DFT results

[PBEsol] cubic PbZrO3 (space group Pm-3m): compression modulus = 170 GPa [measured: PbZrO3 (orthorhombic perovskite, Pbam): bulk modulus 154 GPa]
[PET-OMAD-S (machine-learned potential)] B3NPAs (space group P3m1): compression modulus = 177 GPa
[PBEsol] TlBiO3 (space group Pm-3m): compression modulus = 113 GPa
[PBEsol] cubic AgCd (space group Pm-3m, #221): compression modulus = 98 GPa